Computed values

HSE03 predicts that Pd3S2 (space group R32) has a theoretical VBM–CBM gap of 0.00 eV.